| formula | system | theory | calculated band gap E<sub>g</sub> [eV] |
|---|---|---|---|
| CaZn2GaSi | (100) film, about 8 Å thick (on the ordered crystal's own axes), with La for the outermost Ca | HSE | 0.00 |